{"compound": "Ca₂Pt₂Ga₃Sn", "space_group": "Cm, #8", "method": "DFT (r2SCAN)", "remark": "metallic, and in good metals electrons carry most of the heat", "bulk-to-shear modulus ratio": 1.88, "longitudinal wave speed cL [km s⁻¹]": 3.93, "shear sound velocity [km s⁻¹]": 2.19, "average sound velocity [km s⁻¹]": 2.44, "θ_Debye [K]": 268, "minimum lattice thermal conductivity [W/m-K]": 0.63}